{"compound": "(NH₄)₂Cd(NH₃)₂(C₂O₄)Cl₂", "space_group": "P1̄", "system": "gap: HSE06", "method": "the Bethe-Salpeter equation (on r²SCAN's bands)", "binding energy of the lowest singlet exciton by the Bethe-Salpeter equation [eV]": 3.046, "height of the first bright exciton above the lowest singlet [meV]": 2480, "separation of the lowest singlet from the first that isn't dark [meV]": 2480, "total oscillator strength of the first bright exciton [per nm³]": 0.30, "best-polarised oscillator strength of the first bright exciton [per nm³]": 0.9, "height of the lowest singlet exciton above the lowest triplet [meV]": 471.8}